| Crystal | Case | Functional | Remark | Result |
|---|---|---|---|---|
| gas-phase ligand exchange Cu(acac)2 + SiH2I2 → Cu(acac)I + SiH2IOC(CH3)(CHC(CH3)(O)) | acac: acetylacetonate | PBE0-D3(BJ)//ωB97X-D3(BJ) | not checked against measurements; part of the path wasn't followed, so the barrier may be higher | transition-state enthalpy at 298 K (relative to the separated reactants, doublet path) 28.3 kJ/mol |
| gas-phase conversion of Ta(NH2)Br4 to Ta(NH2)2Br3 via protonolysis by NH3 with release of HBr | - | CCSD(T)//ωB97X-D3(BJ) | the same calculation in ωB97M-V missed its lab check on activation energies; its basis overbinds saddles with such heavy atoms, so the barrier is probably too low | H(TS) − ΣH(isolated starting reactants) at 298 K for step 2 of 2 on the singlet path 29.8 kJ/mol |
| the gas-phase protolysis NbH3Cp2 + HI → NbH3CpI + CpH | - | ωB97M-V//ωB97X-D3(BJ) | this method missed its lab check on activation energies; one step's saddle wasn't found in DFT | H(TS) − ΣH(isolated starting reactants) at 298 K for step 2 of 2 on the singlet path 143.1 kJ/mol |
| gas-phase H2S activation by Rh(CH2CHCH2)(CO) through oxidative addition to yield RhH(CH2CHCH2)(SH)(CO) | - | PBE0-D3(BJ)//ωB97X-D3(BJ) | the same calculation in ωB97M-V missed its lab check on activation energies; part of the path wasn't followed, so the barrier may be higher | Δ‡H at 298 K referenced to the separated reactants (singlet reaction path) -93.0 kJ/mol |
| gas-phase H2 activation by CoH(PF3)3 through oxidative addition to yield CoH3(PF3)3 | - | r2SCAN-D4//ωB97X-D3(BJ) | the same calculation in ωB97M-V missed its lab check on activation energies | H(TS) − ΣH(isolated starting reactants) at 298 K for step 2 of 2 on the singlet path -93.0 kJ/mol |
| vapor-phase conversion of Ir(CH2CHCH2)(CO)3 and Zn(C2H5)2 into Ir(C2H5)(CO)3 and Zn(CH2CHCH2)(C2H5) by exchange of ligands | - | PW6B95-D3(BJ)//ωB97X-D3(BJ) | not checked against measurements; DFT didn't confirm the whole path; the saddle lies below the separated products; part of the path wasn't followed, so the barrier may be higher | Δ‡H at 298 K referenced to the separated reactants (singlet reaction path) 4.2 kJ/mol |
| gas-phase N2H4 activation by MoI4 through oxidative addition to yield Mo(NH2)2I4 | - | PBE0-D3(BJ)//ωB97X-D3(BJ) | the same calculation in ωB97M-V missed its lab check on activation energies; a lower saddle may exist | ΔHTS (T = 298 K, triplet, step 1/2, rel. to separated reactants) -61.6 kJ/mol |
| the gas-phase ligand exchange MoO2(acac)2 + SiH3N(CH3)2 → MoO2(N(CH3)2)(acac) + SiH3OC(CH3)(CHC(CH3)(O)) | acac: acetylacetonate | ωB97M-V//ωB97X-D3(BJ) | not checked against measurements | H(TS) − ΣH(isolated starting reactants) at 298 K for step 1 of 2 on the singlet path 64.9 kJ/mol |
| gas-phase reaction Ru(C2H5)Cp(CO)2 + Si(NH2)(OSiH3)3 → Ru(NHSi(OSiH3)3)Cp(CO)2 + C2H6 | second reactant: a molecular model of an amino group on oxide; surface modeled: silicon oxynitride | PW6B95-D3(BJ)//ωB97X-D3(BJ) | not checked against measurements | H(TS) − ΣH(isolated starting reactants) at 298 K for step 3 of 3 on the singlet path 21.3 kJ/mol |
| reaction of IrCl(CO)3 with SiHCl3 to form Ir(SiCl3)(CO)3 and HCl in the gas phase | - | r2SCAN-D4//ωB97X-D3(BJ) | not checked against measurements | H(TS) − ΣH(isolated starting reactants) at 298 K for step 1 of 2 on the singlet path 37.8 kJ/mol |
| the gas-phase ligand exchange Mo((CH3)3CN)2Cl2 + AlH3 → MoH((CH3)3CN)2Cl + AlH2Cl | - | PBE0-D3(BJ)//ωB97X-D3(BJ) | not checked against measurements | H(TS) − ΣH(isolated starting reactants) at 298 K for step 2 of 2 on the singlet path -107.5 kJ/mol |
| gas-phase ligand exchange Mo(allyl)Cp(CO)2 + AlH(CH3)2 = MoHCp(CO)2 + Al(CH2CHCH2)(CH3)2 | - | ωB97M-V//ωB97X-D3(BJ) | not checked against measurements | H(TS) − ΣH(isolated starting reactants) at 298 K for step 1 of 2 on the singlet path 70.5 kJ/mol |